Simulation summary

According to PBE+D3(BJ), an atomically thin sheet of zinc tin bromide (ZnSnBr6) (R3, No. 146) (2 layers) has a cleaving energy of 0.21 J m-2.

At the PBE+D3(BJ) level, a sheet of TaMoAs2I2 (Cm) (2 layers) shows a cleaving energy of 0.93 J m-2.